[LAK on r²SCAN geometries] amorphous phase of In-Ga-Zn-O with 2:1:1 cation stoichiometry, In atom (bonded to 6 O; to 5 O without the defect; 2.57 Å from the defect) at interstitial H (charge +1; as a hydroxyl; nearest metals Zn at 2.4 Å, In at 2.6 Å, Zn at 2.6 Å, Ga at 2.7 Å and In at 2.8 Å) (remark: such values missed their lab check, which had only other elements; a learned potential made the glass; includes a lasting rearrangement of the glass; the sign means little, as η is near 1): indium-115 quadrupolar coupling C_Q = 148 MHz
[LAK on r²SCAN geometries] a-InZnO (In:Zn = 1:1), In atom (bonded to 5 O; 3.63 Å from the defect) at an O vacancy holding one H (charge -1; as H on metal; the missing O was bonded to 4 In; nearest metals In at 1.9 Å, In at 2.1 Å, In at 2.3 Å, In at 2.6 Å and Zn at 3.1 Å) (remark: such values missed their lab check, which had only other elements; a learned potential made the glass; it may ionize in a larger cell; metals trap two of the electrons, and in HSE06 such forms are almost never as stable as charge +1): indium-115 quadrupolar coupling C_Q = 187 MHz
[HSE06 on r²SCAN geometries] amorphous InGaZnO4, In atom (bonded to 5 O; 3.99 Å from the defect) at interstitial H (charge -1; as a hydroxyl; nearest metals Zn at 2.4 Å, Zn at 2.5 Å, Zn at 2.6 Å, In at 2.6 Å and Ga at 2.8 Å) (remark: such values missed their lab check, which had only other elements; a learned potential made the glass; it may ionize in a larger cell; metals trap two of the electrons, and in HSE06 such forms are almost never as stable as charge +1): indium-115 quadrupolar coupling C_Q = 115 MHz
[r²SCAN] a-InGaO (In:Ga = 1:1), In atom (bonded to 6 O; 2.61 Å from the defect) at interstitial H (charge -1; as a hydroxyl; nearest metals Ga at 2.6 Å, In at 2.6 Å, In at 2.6 Å, In at 2.7 Å and In at 3.2 Å) (remark: such values missed their lab check, which had only other elements; a learned potential made the glass; it may ionize in a larger cell; metals trap two of the electrons, and in HSE06 such forms are almost never as stable as charge +1): indium-115 quadrupolar coupling C_Q = 231 MHz, EFG asymmetry parameter η = 0.66
[LAK on r²SCAN geometries] amorphous phase of In-Ga-Zn-O with 4:1:1 cation stoichiometry, In atom (bonded to 5 O at 2.04 to 2.33 Å), quenched sample no. 2, free of defects (remark: such values missed their lab check, which had only other elements; a learned potential made the glass): indium-115 quadrupolar coupling C_Q = 109 MHz
[HSE06 on r²SCAN geometries] a-InGaO (In:Ga = 3:1), In atom (bonded to 6 O; 3.75 Å from the defect) at an O vacancy holding two H (charge 0; as two H on metals; the missing O was bonded to 2 In and 2 Ga; nearest metals Ga at 2.1 Å, In at 2.1 Å, Ga at 2.2 Å, In at 2.5 Å and Ga at 3.3 Å) (remark: such values missed their lab check, which had only other elements; a learned potential made the glass): indium-115 quadrupolar coupling C_Q = -258 MHz
[r²SCAN] a-InGaO (In:Ga = 1:5), In atom (bonded to 6 O; 3.91 Å from the defect) at an O vacancy holding one H (charge +1; as H on metal; the missing O was bonded to 3 Ga; nearest metals Ga at 1.8 Å, Ga at 1.8 Å, Ga at 2.2 Å, Ga at 3.5 Å and Ga at 3.9 Å) (remark: such values missed their lab check, which had only other elements; a learned potential made the glass; the sign means little, as η is near 1): indium-115 quadrupolar coupling C_Q = 123 MHz, EFG asymmetry parameter η = 0.90
[HSE06 on r²SCAN geometries] amorphous In-Ga-Zn oxide (In:Ga:Zn = 3:1:1), In atom (bonded to 6 O at 2.13 to 2.61 Å), defect-free, quenched sample 4 (remark: such values missed their lab check, which had only other elements; a learned potential made the glass): indium-115 quadrupolar coupling C_Q = 242 MHz
[r²SCAN] amorphous phase of In-Ga-Zn-O with 5:1:6 cation stoichiometry, In atom (bonded to 6 O at 2.13 to 2.27 Å) (the lower in coupling of 2 such), quenched sample no. 1, free of defects (remark: such values missed their lab check, which had only other elements; a learned potential made the glass): indium-115 quadrupolar coupling C_Q = -93 MHz, EFG asymmetry parameter η = 0.35
[HSE06 on r²SCAN geometries] amorphous phase of In-Ga-Zn-O with 1:3:2 cation stoichiometry, In atom (bonded to 6 O at 2.10 to 2.34 Å), quenched sample no. 3, free of defects (remark: such values missed their lab check, which had only other elements; a learned potential made the glass): indium-115 quadrupolar coupling C_Q = 274 MHz
[LAK on r²SCAN geometries] amorphous In-Zn oxide (In:Zn = 2:1), In atom (bonded to 5 O; 3.39 Å from the defect) at interstitial H (charge +1; as a hydroxyl; nearest metals Zn at 2.3 Å, In at 2.6 Å, In at 2.6 Å, Zn at 2.6 Å and In at 2.9 Å) (remark: such values missed their lab check, which had only other elements; a learned potential made the glass): indium-115 quadrupolar coupling C_Q = -86 MHz
[HSE06 on r²SCAN geometries] amorphous In-Ga oxide (In:Ga = 2:1), In atom (bonded to 5 O; to 6 O without the defect; 2.46 Å from the defect) at an O vacancy (charge +2; the missing O was bonded to 2 In and 1 Ga; nearest metals Ga at 1.8 Å, In at 2.5 Å, In at 2.6 Å, In at 2.9 Å and In at 3.4 Å) (remark: such values missed their lab check, which had only other elements; a learned potential made the glass; includes a lasting rearrangement of the glass; the sign means little, as η is near 1): indium-115 quadrupolar coupling C_Q = -277 MHz
[HSE06 on r²SCAN geometries] amorphous phase of In-Ga-Zn-O with 5:1:3 cation stoichiometry, In atom (bonded to 6 O at 2.13 to 2.27 Å) (the lower in coupling of 2 such), quenched sample no. 2, free of defects (remark: such values missed their lab check, which had only other elements; a learned potential made the glass): indium-115 quadrupolar coupling C_Q = -162 MHz
[LAK on r²SCAN geometries] amorphous phase of In-Ga-Zn-O with 2:1:2 cation stoichiometry, In atom (with a share of the trapped electrons; neighbours O at 2.16, 2.24, 2.24, 2.29 and 2.43 Å; nearest metal Zn at 2.66 Å; 2.57 Å from the defect) at interstitial H (charge -1; as a hydroxyl; nearest metals Zn at 2.5 Å, In at 2.6 Å, Ga at 2.6 Å, Zn at 2.6 Å and Zn at 2.7 Å) (remark: such values missed their lab check, which had only other elements; a learned potential made the glass; it may ionize in a larger cell; metals trap two of the electrons, and in HSE06 such forms are almost never as stable as charge +1; the sign means little, as η is near 1): indium-115 quadrupolar coupling C_Q = -265 MHz, EFG asymmetry parameter η = 0.87
[r²SCAN] amorphous phase of In-Ga-Zn-O with 1:4:1 cation stoichiometry, In atom (neighbours O at 2.09, 2.17, 2.21, 2.31 and 2.32 Å; H at 1.86 Å; nearest metal Ga at 2.91 Å; 1.86 Å from the defect) at interstitial H (charge -1; as H on metal; nearest metals In at 1.9 Å, In at 2.0 Å, Zn at 2.8 Å, In at 2.9 Å and Ga at 3.2 Å) (remark: such values missed their lab check, which had only other elements; a learned potential made the glass; usually not the lowest form at this charge; the sign means little, as η is near 1): indium-115 quadrupolar coupling C_Q = -206 MHz, EFG asymmetry parameter η = 0.91
[r²SCAN] amorphous In-Ga-Zn oxide (In:Ga:Zn = 1:2:1), In atom (bonded to 5 O; 3.42 Å from the defect) at an O vacancy (charge 0; the missing O was bonded to 1 In and 2 Ga; nearest metals In at 1.6 Å, Ga at 1.7 Å, Ga at 2.9 Å, In at 3.1 Å and Zn at 3.4 Å) (remark: such values missed their lab check, which had only other elements; a learned potential made the glass; includes a lasting rearrangement of the glass): indium-115 quadrupolar coupling C_Q = 199 MHz, EFG asymmetry parameter η = 0.24
[LAK on r²SCAN geometries] amorphous In-Ga-Zn oxide (In:Ga:Zn = 2:2:1), In atom (bonded to 6 O at 2.12 to 2.33 Å), defect-free, quenched sample 8 (remark: such values missed their lab check, which had only other elements; a learned potential made the glass; the sign means little, as η is near 1): indium-115 quadrupolar coupling C_Q = 160 MHz
[LAK on r²SCAN geometries] amorphous In2O3, In atom (bonded to 6 O at 2.12 to 2.34 Å), defect-free, quenched sample 3 (remark: such values missed their lab check, which had only other elements; a learned potential made the glass): indium-115 quadrupolar coupling C_Q = 185 MHz
[HSE06 on r²SCAN geometries] amorphous phase of In-Ga-Zn-O with 1:1:4 cation stoichiometry, In atom (with a share of the trapped electrons; neighbours O at 2.14 and 2.20 Å; nearest metal Zn at 2.62 Å; 3.81 Å from the defect) at an O vacancy holding one H (charge -1; as H on metal; the missing O was bonded to 1 Ga and 2 Zn; nearest metals Ga at 1.9 Å, Zn at 2.0 Å, Zn at 2.5 Å, Zn at 3.5 Å and Zn at 3.6 Å) (remark: such values missed their lab check, which had only other elements; a learned potential made the glass; metals trap two of the electrons, and in HSE06 such forms are almost never as stable as charge +1; includes a lasting rearrangement of the glass): indium-115 quadrupolar coupling C_Q = 479 MHz, EFG asymmetry parameter η = 0.74
[HSE06 on r²SCAN geometries] amorphous phase of In-Ga-Zn-O with 2:3:1 cation stoichiometry, In atom (bonded to 5 O; 3.35 Å from the defect) at an O vacancy (charge 0; the missing O was bonded to 1 In, 1 Ga and 1 Zn; nearest metals Ga at 1.4 Å, Zn at 2.0 Å, In at 2.0 Å, In at 3.3 Å and Zn at 3.4 Å) (remark: such values missed their lab check, which had only other elements; a learned potential made the glass): indium-115 quadrupolar coupling C_Q = -210 MHz
[LAK on r²SCAN geometries] amorphous In-Ga-Zn oxide (In:Ga:Zn = 3:2:1), In atom (bonded to 5 O; 3.75 Å from the defect) at interstitial H (charge -1; as a hydroxyl; nearest metals In at 2.6 Å, In at 2.7 Å, In at 2.9 Å, In at 2.9 Å and Ga at 3.2 Å) (remark: such values missed their lab check, which had only other elements; a learned potential made the glass; it may ionize in a larger cell; metals trap two of the electrons, and in HSE06 such forms are almost never as stable as charge +1): indium-115 quadrupolar coupling C_Q = -341 MHz
[r²SCAN] a-InZnO (In:Zn = 1:2), In atom (bonded to 4 O and 1 H; to 5 O without the defect; 1.92 Å from the defect) at an O vacancy holding one H (charge +1; as H on metal; the missing O was bonded to 1 In and 2 Zn; nearest metals Zn at 1.9 Å, In at 2.0 Å, Zn at 2.0 Å, In at 3.2 Å and Zn at 3.3 Å) (remark: such values missed their lab check, which had only other elements; a learned potential made the glass): indium-115 quadrupolar coupling C_Q = 175 MHz, EFG asymmetry parameter η = 0.82
[HSE06 on r²SCAN geometries] amorphous phase of In-Ga-Zn-O with 3:1:2 cation stoichiometry, In atom (bonded to 5 O; 3.76 Å from the defect) at an O vacancy holding one H (charge +1; as H on metal; the missing O was bonded to 2 In and 1 Ga; nearest metals In at 2.0 Å, In at 2.4 Å, Ga at 2.4 Å, Ga at 3.2 Å and Zn at 3.5 Å) (remark: such values missed their lab check, which had only other elements; a learned potential made the glass): indium-115 quadrupolar coupling C_Q = -349 MHz
[r²SCAN] amorphous phase of In-Ga-Zn-O with 10:1:1 cation stoichiometry, In atom (with a share of the trapped electrons; neighbours O at 2.15, 2.23 and 2.29 Å; nearest metal Zn at 2.72 Å; 3.75 Å from the defect) at interstitial H (charge -1; as a hydroxyl; nearest metals Zn at 2.5 Å, In at 2.6 Å, In at 2.7 Å, In at 3.4 Å and In at 3.6 Å) (remark: such values missed their lab check, which had only other elements; a learned potential made the glass; it may ionize in a larger cell; metals trap two of the electrons, and in HSE06 such forms are almost never as stable as charge +1; includes a lasting rearrangement of the glass): indium-115 quadrupolar coupling C_Q = -282 MHz, EFG asymmetry parameter η = 0.43